First-principles data

With r²SCAN, we obtain for orthorhombic FeNi4Ga6 [Immm, No. 71] an E_f of -0.29 eV per atom.
With r²SCAN, we obtain for rhombohedral ordered ScTe0.5Se0.5 [R3m, No. 160] an E_f of -1.57 eV per atom.